Calculated properties

regular Si-Si bond decorated with 2 H near the Si(001)/Si4O5N2 interface, 0.1 angstroms inside the Si4O5N2 (amorphous) from interface 2
functional: hybrid DFT (HSE06)
remark: one site in one model; shallow levels aren't counted
stable charge across the gap of Si: 0.00 e

4H-SiC (space group P63mc), vanadium (V, which isn't a vacancy) on Si's site next to a vacancy of C, 4H polytype, charge -2, spin 1/2, on the hexagonal site of C and the quasi-cubic site of Si, about Cs symmetry, nucleus: V with 3 C at 2.12 to 2.26 Å and 3 Si at 2.49 to 2.59 Å, part of the defect and with the most spin
functional: PBEsol on HSE06 geometries
remark: transition-metal guests' couplings missed their lab check; the orbital term is left out, and may be large
isotropic ⁵¹V hyperfine coupling a: -73.5 MHz
axial ⁵¹V hyperfine coupling b (A∥ = a + 2b): -67.3 MHz

pristine (10-10) facet of β-phase Si3N4, B atom (in BCl2; bonded to 2 Cl, and to N of the surface) of reacted BCl3 (split into BCl2 (on N) and Cl (on Si)), θ = 0.76 nm⁻²
functional: r2SCAN on r2SCAN+rVV10 geometries
remark: other products may be lower; less sure, as electrons probably drifted into a level that the hole pulls down
Bader charge of B (with the core hole, counting its charge): 0.92 e
adsorbate's gain of Bader electrons with the core hole (which overstates the charge transfer): 0.90

interstitial H near the HfSiO4/Si(001) interface, 0.1 Å into the Si from interface 2, the lower (001) face of Si against HfSiO4, bonded to 1 O at charge +1, bonded to 1 Si at charge -1
functional: HISS
remark: one site in one model; its rebonding leaves an atom further out short of a bond; the same calculation in HSE06 missed its lab check
effective correlation energy U (charge 0): -0.35 eV

In3AlAs4 (space group P-43m, No. 215), Pd_In defect, alloy with ordered site occupancies
functional: DD-RSH-CAM
remark: spin-orbit coupling matters here, and is left out; less sure for a partly filled d or f shell
transition level above valence band (0/-1): 0.54 eV
transition level below conduction band (0/-1): 0.61 eV

V_O + H near the interface of o-Hf0.5Zr0.5O2(100) on amorphous SiO2, in orthorhombic Hf0.5Zr0.5O2, 3.0 Å from interface 1
functional: HISS
remark: one site in one model; a metastable level in HSE06; the passivant doesn't stay bonded at the defect; a nearby site is lower; a lower state of another sort isn't counted; its depth differs with its charge; the same calculation in HSE06 missed its lab check
transition level above valence band of orthorhombic Hf0.5Zr0.5O2 (+3/+2): 5.19 eV

non-crystalline Ga-Zn oxide of metal composition Ga:Zn = 1:5, O atom (bonded to 4 Zn; 3.34 Å from the defect) at an O vacancy holding two H (charge 0; as two H on metals; the missing O was bonded to 1 Ga and 3 Zn; nearest metals Zn at 1.6 Å, Ga at 2.0 Å, Zn at 2.2 Å, Zn at 2.3 Å and Ga at 3.3 Å)
functional: DFT (r2SCAN)
remark: not checked against measurements; a learned potential made the glass; with the core hole its sign may differ
initial-state O 1s binding-energy shift (relative to its element's mean in the defect-free film): 0.43 eV
initial-state O 1s binding-energy shift (relative to the same atom without the defect): -0.11 eV

subsurface interstitial S under the Rh(100) surface, 1.7 S atoms/nm², most stable site 2.15 to 4.3 Å deep
functional: BEEF-vdW on rescaled rev-vdW-DF2 geometries
remark: the same calculation in rev-vdW-DF2 missed its lab check on pure metals
absorption energy (S taken from gaseous H2S minus H2, negative if exothermic): 1.65 eV
energy relative to S on the surface: 4.22 eV

TiCp2 adsorbed on Si/Ti-terminated Ti5Si3(0001)
functional: rev-vdW-DF2
remark: the program warned about an electronic state
shortest bond from adsorbate Ti to surface Si: 2.50 Å
shortest bond from adsorbate Ti to surface Ti: 2.70 Å
shortest bond from adsorbate C to surface Ti: 2.22 Å
longest Ti-C bond length within the adsorbate: 2.60 Å
longest C-C bond length within the adsorbate: 1.54 Å

CdF2(111) slab, reaction Cd(Me2amd)* + F* + H(Me2amd)(g) → Cd(Me2amd)2* + HF(g) (Me2amd = N,N'-dimethylacetamidinate) at a top Cd atom (originally bonded to 7 F), 1.50 nm^2 surface supercell
functional: rev-vdW-DF2//r2SCAN+rVV10
remark: not checked against measurements; a state may be metastable
reaction energy of the ligand's uptake: 0.16 eV

wet-etch step in which aqueous OH⁻ breaks the Mo-O bond of the MoO3 cluster model MoO2(OH)-OMoO2OH, 1 M etchant, +4 explicit H2O, hydrolytic cleavage
functional: ωB97M-V/C-PCM//B3LYP-D4
remark: this method missed its lab check; the metal has fewer neighbors than in many solids, so may react far more easily than its film; the metal may hold too few waters; ωB97M-V's barriers on metals are below measured ones; forms with a further bridge, which can be much lower, were left out
Gibbs energy barrier at 25 °C (largest rise from the reactants or any minimum reached first): 22.8 kJ/mol
log10 of the Eyring rate per bond in s⁻¹ (25 °C, 1 mol/L of etchant): 8.8

zinc-blende AlAs (space group F-43m), Ru migration by the interstitial mechanism, path: the lowest for long-range travel, charge 0
functional: hybrid DFT (HSE06)
remark: not checked against measurements
migration barrier: 1.44 eV
migration volume (positive if pressure raises the barrier): 8.5 Å³
slope of the migration barrier with tensile biaxial strain in the (001) plane (minimum over orientations): -66 meV/%
slope of the migration barrier with tensile biaxial strain in the (001) plane (maximum over orientations): -23 meV/%
slope of the migration barrier with tensile strain under uniaxial stress along [110] (minimum over orientations): -34 meV/%
slope of the migration barrier with tensile strain under uniaxial stress along [110] (maximum over orientations): -5 meV/%

the reactant complex of the gas-phase oxidative addition Cu(acac) + SiH2Cl2 → CuH(SiHCl2)(acac), singlet; acac: acetylacetonate
functional: r2SCAN-D4//ωB97X-D3(BJ)
remark: not checked against measurements
enthalpy at 298 K relative to the separated reactants: -75.4 kJ/mol

HfZrO4 (space group Pc, No. 7), (Ga_Hf–H_i) defect complex, polar orthorhombic phase, Hf and Zr in alternate (001) planes, charge -1, spin 1/2, about C1 symmetry, nucleus: O with 1 Ga at 1.87 Å, 1 Hf at 2.08 Å and 1 Zr at 2.13 Å, 1.87 Å from the atom with the most spin
functional: hybrid DFT (HSE06)
remark: this charge is never the stable one
isotropic ¹⁷O hyperfine coupling a: -57.7 MHz
axial ¹⁷O hyperfine coupling b (A∥ = a + 2b): -8.86 MHz
quadrupole coupling eQVzz/h of ¹⁷O: -3.31 MHz
field-gradient asymmetry η: 0.68
net spin on the atom (in its Voronoi cell): 0.056 electrons
net s spin on the atom (in its PAW sphere): 0.007 electrons

cubic SrTiO3 (Pm-3m) with Ta/(Ta+Ti) = 12.5% (2.1×10²¹ cm⁻³), periodic dopants in charge state q = 0, undoped lattice parameters from r2SCAN, w/o SOC
functional: DFT (r2SCAN)
remark: the same calculation in HSE06 missed its lab check; forms that distort the whole host were lower
optical effective mass (undoped host with as many electrons in rigid bands): 0.783 m_e
unscreened plasma energy (undoped host with as many electrons in rigid bands): 1.92 eV

ZrSi2 (space group Cmcm, No. 63), Ni dissolved, chemical potentials bounded by the elemental phases or spontaneous vacancy formation, competing compounds not considered
functional: RPBE on r2SCAN geometries
remark: the same calculation in r2SCAN missed its lab check
equilibrium activation energy of diffusion by Zr vacancies, from its most stable site (Zr-rich): 9.55 eV
equilibrium activation energy of diffusion by Si vacancies, from its most stable site (Zr-rich): 1.23 eV
equilibrium activation energy of diffusion by Zr vacancies, from its most stable site (Si-rich): 6.20 eV
equilibrium activation energy of diffusion by Si vacancies, from its most stable site (Si-rich): 2.87 eV